Computed values

L10 Ni2FeGa in I4/mmm
functional: DFT-r2SCAN
shortest Ni–Fe bond length: 2.49 Å
shortest Ni–Ga bond length: 2.49 Å